{"formula": "Sb6S3Se2Te4", "sg": "Cm", "xc": "r2SCAN+D3(BJ)", "formation energy from the elements [eV per atom]": -0.21}
{"formula": "ZrNi2Si2", "sg": "I4/mmm", "xc": "MACE-MPA-0 (machine-learned potential)", "formation energy from the elements [eV per atom]": -0.83}
{"formula": "Nb2IrPd", "sg": "P4/mmm", "xc": "SevenNet-0 (machine-learned potential)", "formation energy from the elements [eV per atom]": -0.34}
{"formula": "Sn2ZrHfS8", "sg": "C2/m", "xc": "HSE06+D3(BJ)", "formation energy from the elements [eV per atom]": -1.19}
{"formula": "Ni2P (dinickel phosphide)", "sg": "P-62m", "experiment": "formation enthalpy -0.636 eV/atom (298 K)", "xc": "PET-OMat-S (machine-learned potential)", "formation energy from the elements [eV per atom]": -0.51}
{"formula": "ZrCuZn2", "sg": "F-43m", "xc": "PET-OMAD-S (machine-learned potential)", "formation energy from the elements [eV per atom]": -0.24}
{"formula": "Sc2HfS4", "sg": "Cmmm", "xc": "r2SCAN-L", "formation energy from the elements [eV per atom]": -2.00}
{"formula": "CdZn3S2Se2", "sg": "Amm2", "xc": "r2SCAN+rVV10", "formation energy from the elements [eV per atom]": -0.86}